Calculated properties

r2SCAN+rVV10 predicts that the etch step (*Si)GeH2(OH) → *Si(OH) + GeH2(g) (GeH2 leaving) on Si(111) surface with each topmost Si atom bonded to one H atom (simulation cell of 1.15 nm²) has a zero-point correction to the reaction energy (to the separated products) of -0.14 eV.